DFT results

ωB97M-V//ωB97X-D3(BJ) predicts that the gas-phase dissociation BMe2I⁻ → BMeI + CH3⁻ (remark: not checked against measurements; the ion is at best metastable) has a ΔE of dissociation at 0 K of 4.43 eV.
ωB97M-V//ωB97X-D3(BJ) predicts that the gas-phase dissociation Al(CH2tBu)Cl2⁻ → AlCl2 + CH2tBu⁻ (remark: not checked against measurements) has a ΔE of dissociation at 0 K of 4.15 eV.
ωB97M-V//ωB97X-D3(BJ) gives the gas-phase dissociation SiMe2Et⁺ → SiMeEt⁺ + CH3 (remark: not checked against measurements) a ΔE of dissociation at 0 K of 4.23 eV.
ωB97M-V//ωB97X-D3(BJ) predicts that the gas-phase dissociation GeCl2(NMe2)⁺ → GeCl2 + NMe2⁺ (remark: not checked against measurements; a ground state's spin is unsure; the ion is taken intact, though it has a lower isomer) has a ΔE of dissociation at 0 K of 2.60 eV.
ωB97M-V//ωB97X-D3(BJ) predicts that CoH₂F⁻(g) → CoHF(g) + H⁻(g) (remark: not checked against measurements; a structure keeps a stray imaginary mode) has a ΔE of dissociation at 0 K of 3.07 eV.
ωB97M-V//ωB97X-D3(BJ) predicts that the gas-phase dissociation TiCl2(OEt)⁺ → TiCl2 + OEt⁺ (rearranged) (remark: not checked against measurements; unsure, as CCSD(T) disagrees) has a ΔE of dissociation at 0 K of 2.46 eV.
ωB97M-V//ωB97X-D3(BJ) predicts that the gas-phase dissociation HfEt⁻ → Hf + C2H5⁻ (remark: not checked against measurements; an atom's spin-orbit lowering may be too small; more diffuse functions might bind the anion more; the ion is at best metastable) has a ΔE of dissociation at 0 K of 2.91 eV.
ωB97M-V//ωB97X-D3(BJ) gives the gas-phase dissociation Ru(Me-amd)(CO)2⁻ → Ru(CO)2⁻ + Me-amd (Me-amd: N,N'-dimethylacetamidinato) (remark: not checked against measurements) a ΔE of dissociation at 0 K of 4.34 eV.
ωB97M-V//ωB97X-D3(BJ) predicts that the gas-phase dissociation Hacnac⁺ → CH3NHC(CH2)CHC(O)CH3⁺ (rearranged) + H (parent molecule: 4-methylamino-3-penten-2-one) (remark: not checked against measurements) has a ΔE of dissociation at 0 K of 3.13 eV.
ωB97M-V//ωB97X-D3(BJ) gives the gas-phase release of a singly charged chlorine cation from BFCl⁺ to form BF (remark: not checked against measurements) a ΔE of dissociation at 0 K of 8.01 eV.
ωB97M-V//ωB97X-D3(BJ) gives the gas-phase dissociation tBu-amd⁺ (rearranged) → CH3CNC(CH3)3 + NtBu⁺ (rearranged) (parent molecule: the neutral radical of the N,N'-di-tert-butylacetamidinato ligand) (remark: not checked against measurements) a ΔE of dissociation at 0 K of 4.01 eV.
ωB97M-V//ωB97X-D3(BJ) gives the gas-phase dissociation MoCl5(NHMe2)⁺ → MoCl4(NHMe2)⁺ + Cl (remark: not checked against measurements; far from the other functionals; a ground state's spin is unsure) a ΔE of dissociation at 0 K of 1.07 eV.
ωB97M-V//ωB97X-D3(BJ) predicts that the gas-phase dissociation AsOI⁻ → AsO⁻ + I (remark: not checked against measurements) has a ΔE of dissociation at 0 K of 2.77 eV.
ωB97M-V//ωB97X-D3(BJ) predicts that the gas-phase dissociation Sn(tBu)(NMe2)3⁺ → Sn(NMe2)3 + tBu⁺ (remark: not checked against measurements) has a ΔE of dissociation at 0 K of 2.01 eV.
ωB97M-V//ωB97X-D3(BJ) gives the gas-phase dissociation TaCl4(OSiMe3)⁻ → TaCl4 + OSiMe3⁻ (remark: not checked against measurements) a ΔE of dissociation at 0 K of 4.22 eV.
ωB97M-V//ωB97X-D3(BJ) gives the gas-phase dissociation Rh(SiH3)(CO)⁺ → Rh(SiH3)⁺ (rearranged) + CO (remark: not checked against measurements; unsure, as CCSD(T) disagrees) a ΔE of dissociation at 0 K of 1.51 eV.
ωB97M-V//ωB97X-D3(BJ) gives the gas-phase dissociation acac⁻ → CH3CCHC(O)CH3 + O⁻ (parent molecule: the neutral radical of the acetylacetonato ligand) (remark: not checked against measurements) a ΔE of dissociation at 0 K of 6.76 eV.
ωB97M-V//ωB97X-D3(BJ) gives OH neutral loss (GeF(OH)₂⁻ → GeF(OH)⁻, gas phase) (remark: not checked against measurements) a ΔE of dissociation at 0 K of 4.47 eV.
ωB97M-V//ωB97X-D3(BJ) predicts that the gas-phase dissociation dmp⁻ → (CH3)2NCH2CH2 + CH2⁻ (parent molecule: 3-dimethylaminopropyl radical) (remark: not checked against measurements) has a ΔE of dissociation at 0 K of 3.60 eV.
ωB97M-V//ωB97X-D3(BJ) gives the gas-phase dissociation CoCp(CO)(PH3)⁻ → Co(CO)(PH3)⁻ + Cp (remark: not checked against measurements; the double hybrid and the other functionals disagree; spin-contaminated; a ground state's spin is unsure; a structure keeps a stray imaginary mode) a ΔE of dissociation at 0 K of 3.54 eV.
ωB97M-V//ωB97X-D3(BJ) predicts that the gas-phase dissociation InMe2(nPr)⁺ → InMe2⁺ + nPr (remark: not checked against measurements) has a ΔE of dissociation at 0 K of 0.80 eV.
ωB97M-V//ωB97X-D3(BJ) gives the dissociation of MoF₅(NH₂)⁻ into MoF₄(NH₂)⁻ and F in the gas phase (remark: not checked against measurements) a ΔE of dissociation at 0 K of 4.18 eV.
ωB97M-V//ωB97X-D3(BJ) gives the gas-phase dissociation GeBrI3⁻ → GeI3 + Br⁻ (remark: not checked against measurements) a ΔE of dissociation at 0 K of 2.22 eV.
ωB97M-V//ωB97X-D3(BJ) gives the gas-phase dissociation S(OH)(OEt)⁻ (rearranged) → S(OH)⁻ + OEt (remark: not checked against measurements; a structure keeps a stray imaginary mode) a ΔE of dissociation at 0 K of 2.29 eV.